Computed values

Task: estimate the r2SCAN result for the (110) surface of AlLaO$_6$SrTi [P4mm].
Answer: ionization energy 6.40 eV

Q: What does r2SCAN give for the (100) surface of Sc$_2$W$_3$O$_{12}$ (scandium tungstate) [Pbcn]?
A: The ionization energy is 8.49 eV.

Q: What does r2SCAN+rVV10 give for the (11$\bar{2}$) surface of actinium magnesium hafnium selenide Ac$_2$MgHfSe$_6$ [P2$_1$/c]?
A: The ionization energy is 5.78 eV.

Q: What does r2SCAN+rVV10 give for the (100) surface of CsRbGdLuO4 [Pmma]?
A: The ionization energy is 1.61 eV.

Task: estimate the r2SCAN+rVV10 result for the (012) surface of Br$_4$Ge$_2$Se$_4$Si [P222$_1$].
Answer: ionization energy 6.08 eV

Task: estimate the r2SCAN result for the (100) surface of BiNbO5 [P-1].
Answer: ionization energy 7.90 eV

Task: estimate the r2SCAN result for the (010) surface of C$_{40}$Si$_{39}$Ti [Cm].
Answer: ionization energy 5.72 eV

Q: What does r2SCAN give for the (100) surface of Ca3AlAs3 [Pnma]?
A: The ionization energy is 3.53 eV.

Task: estimate the r2SCAN result for the (010) surface of As$_2$Se$_7$Sr$_{10}$ [Pnnm].
Answer: ionization energy 2.69 eV

Q: What does r2SCAN+rVV10 give for the (102) surface of As$_4$CdGa$_2$Si [I$\bar{4}$2m]?
A: The ionization energy is 5.25 eV.

Q: What does r2SCAN+rVV10 give for the (0001) surface of platinum tin oxide Pt$_2$SnO$_6$ [P$\bar{3}$1m]?
A: The ionization energy is 7.62 eV.

Q: What does r2SCAN+rVV10 give for the (101) surface of β-tetraphosphorus trisulfide diiodide?
A: The ionization energy is 6.12 eV.

Q: What does r2SCAN give for the (010) surface of tin niobium oxide Sn$_7$Nb$_{12}$O$_{44}$ [P$\bar{1}$]?
A: The ionization energy is 8.11 eV.

Q: What does r2SCAN+U+rVV10 give for the (203) surface of Cu(NO$_3$)$_2$ (cupric nitrate) [P4$_1$2$_1$2]?
A: The ionization energy is 7.02 eV.

Task: estimate the r2SCAN+rVV10 result for the (0001) surface of lithium cadmium gallium oxide LiCdGaO$_3$ [R$\bar{3}$m].
Answer: ionization energy 8.20 eV

Task: estimate the r2SCAN+U+rVV10 result for the (001) surface of cesium yttrium titanium oxide Cs$_2$Y$_2$Ti$_3$O$_{10}$ [P$\bar{1}$].
Answer: ionization energy 2.82 eV

Task: estimate the r2SCAN result for the (010) surface of AgCuSe (silver copper selenide) [Cmcm].
Answer: ionization energy 4.59 eV

Q: What does r2SCAN give for the (100) surface of Al$_2$O$_6$Se [P4$_2$/mnm]?
A: The ionization energy is 8.30 eV.

Q: What does r2SCAN+U give for the (110) surface of CaNiSi2O6 [C2/c]?
A: The ionization energy is 7.24 eV.

Task: estimate the r2SCAN result for the (100) surface of CsKPd intermetallic [Pnma].
Answer: ionization energy 2.09 eV

Task: estimate the r2SCAN result for the (001) surface of CoPSe (cobalt phosphoselenide) [Pbca] (no spin).
Answer: ionization energy 5.07 eV

Q: What does r2SCAN+rVV10 give for the (100) surface of YHf2O5Cl [P21/c]?
A: The ionization energy is 6.65 eV.

Q: What does r2SCAN give for the (001) surface of Ba3Ti2O7 [I4/mmm]?
A: The ionization energy is 3.35 eV.

Task: estimate the r2SCAN+rVV10 result for the (110) surface of Si4CS6 [F-43m].
Answer: ionization energy 5.40 eV